Computed values

Within r2SCAN meta-GGA, Sr3B2S6 [No. 15] is found to have a mean on-site interatomic force constant (IFC) for Sr of 69 N/m, a mean on-site interatomic force constant (IFC) for B of 294 N/m and a mean on-site interatomic force constant (IFC) for S of 155 N/m.
Within r2SCAN+rVV10, MgCdSe2 [No. 122] is found to have a mean on-site interatomic force constant (IFC) for Mg of 100 N/m, a mean on-site interatomic force constant (IFC) for Cd of 90 N/m and a mean on-site interatomic force constant (IFC) for Se of 116 N/m.
Dy3Ni13B2 [No. 191] was studied in r2SCAN meta-GGA, where its mean on-site interatomic force constant (IFC) for Dy equals 115 N/m, its mean on-site interatomic force constant (IFC) for Ni equals 157 N/m and its mean on-site interatomic force constant (IFC) for B equals 184 N/m.
LaPt [No. 63] was studied in r2SCAN meta-GGA, where its mean on-site interatomic force constant (IFC) for La equals 82 N/m and its mean on-site interatomic force constant (IFC) for Pt equals 61 N/m.
Within r2SCAN meta-GGA, Ag6SiO4(SeO4) [No. 141] is found to have a mean on-site interatomic force constant (IFC) for Ag of 86 N/m, a mean on-site interatomic force constant (IFC) for Si of 616 N/m, a mean on-site interatomic force constant (IFC) for Se of 887 N/m and a mean on-site interatomic force constant (IFC) for O of 244 N/m.
Hf3Ge2 [No. 127] was studied in r2SCAN meta-GGA, where its mean on-site interatomic force constant (IFC) for Hf equals 170 N/m and its mean on-site interatomic force constant (IFC) for Ge equals 171 N/m.
BaLaCrO4 [I4mm] was studied in r2SCAN+U, where its mean on-site interatomic force constant (IFC) for Ba equals 149 N/m, its mean on-site interatomic force constant (IFC) for La equals 166 N/m, its mean on-site interatomic force constant (IFC) for Cr equals 346 N/m and its mean on-site interatomic force constant (IFC) for O equals 152 N/m.
Within r2SCAN+U, orthorhombic CrVO4 [Cmcm] is found to have a mean on-site interatomic force constant (IFC) for Cr of 322 N/m, a mean on-site interatomic force constant (IFC) for V of 765 N/m and a mean on-site interatomic force constant (IFC) for O of 262 N/m.